Computed values

HSE06 + Boltzmann transport with a constant mean free path gives Al3Ir (P63/mmc) (r2SCAN-optimized geometry) (remark: the same calculation in r2SCAN missed its lab check; a component's sign depends on the scattering that is assumed) an ordinary low-field Hall coefficient RH for B ∥ a at 295 K (negative for electrons) of -2.64 ×10⁻¹⁰ m³/C, a weak-field ordinary Hall constant at 295 K for a c-axis field (positive if hole-like) of 10.1 ×10⁻¹⁰ m³/C and a direction-averaged ordinary low-field Hall coefficient RH at 295 K (negative for electrons) of 1.61 ×10⁻¹⁰ m³/C.
HSE06+D3(BJ)//r²SCAN+rVV10 gives Cu ad-cluster of 6 atoms on a freestanding MoS2 sheet one layer thick, lacking one in 16 of its top S atoms (lowest-energy structure found, unreacted with the surface) (remark: the same calculation in r2SCAN+rVV10 missed its lab check; each separated part has a vacancy of its own) an island binding energy per atom with respect to well-separated adatoms (> 0 if bound) of -0.57 eV and a splitting energy into 4-atom + 2-atom adsorbed clusters of -0.65 eV.
r²SCAN gives an O atom (bonded to 1 Ga and 3 Zn; 2.84 Å from the defect) at an O vacancy holding one H (charge -1; as H on metal; the missing O was bonded to 2 In and 2 Zn; nearest metals Zn at 1.7 Å, Zn at 1.9 Å, In at 2.7 Å, In at 2.7 Å and Ga at 3.2 Å) in InGaZnO4 (amorphous, quench rate = 270 K/ps) (remark: not checked against measurements; a learned potential made the glass; metals trap two of the electrons, and in HSE06 such forms are almost never as stable as charge +1; includes a lasting rearrangement of the glass; without the cell's charged background, about 0.2 eV higher per unit of positive charge; with the core hole its sign may differ) an initial-state oxygen 1s core-electron binding energy minus its mean value in the film without defects of 0.49 eV and an O 1s binding energy shift in the initial-state approximation, relative to the same atom without the defect of 0.23 eV.
ωB97M-V without VV10//ωB97X-D3(BJ) predicts that gaseous Sn(O2CH)2 (name: bis(formato)tin) has an electric dipole moment of 0.43 D.
detailed balance with unit sticking on rev-vdW-DF2 predicts that HCHO on Al-terminated Al3Ta(110) (remark: this method missed its lab check on binding energies) has a log10 of the rate constant for desorption in s⁻¹ at 200 °C of 1.0, a log10 of the rate constant for desorption in s⁻¹ at 300 °C of 3.8 and a log10 of the rate constant for desorption in s⁻¹ at 400 °C of 5.8.
transition-state theory on r²SCAN+rVV10 predicts that one Kr atom in amorphous HfSiO4 (at one cell's bottleneck, in a ring of 3 Hf, 4 Si and 7 O atoms, centred 1.6 Å from the nearest atom of the undisturbed glass, closest contact Kr to O 2.69 Å) (remark: not checked against measurements; a learned potential made the glass; uncertain by an order of magnitude or more; a real film may be far more permeable) has a log10 P at 25 °C for that cell (dilute-gas permeability P in mol/(m·s·Pa)) of -59.7, a log10 P at 200 °C for that cell (dilute-gas permeability P in mol/(m·s·Pa)) of -42.9, a log10 P at 400 °C for that cell (dilute-gas permeability P in mol/(m·s·Pa)) of -34.4 and a log10 P at 900 °C for that cell (dilute-gas permeability P in mol/(m·s·Pa)) of -25.8.
HSE06-D3(BJ)//r²SCAN+rVV10 predicts that the ligand transfer F* + AlCl(CH3)2 → Cl* + AlF(CH3)2, which hands Cl to a top Al atom (originally bonded to 3 O and 3 F) on fluorinated α-Al2O3(0001) with 15.3 F/nm² (A = 1.37 nm² per surface cell) (remark: not checked against measurements) has an E_ads of the reactant prior to reaction (more negative = stronger binding) of -0.51 eV and a reaction energy ΔE = E(separated products) − E(separated reactants), lowest-energy surface structure found of 0.81 eV.
RPBE + dilute-defect thermodynamics with r²SCAN vibrations gives the point defect Cu_i in Cu3Al (Pmmn) (near-⟨10-1⟩ Cu-Cu split interstitial at the Cu site, cell setting with a < b) (remark: not checked against measurements) a lg cd at thermal equilibrium, 400 °C, stoichiometric material, cd per lattice site of -17.5, a log10 ceq (per lattice site) at 400 °C, Al-rich by 0.2 at.% of -17.6 and a log10 ceq (per lattice site) at 400 °C, Cu-rich by 0.2 at.% of -17.5.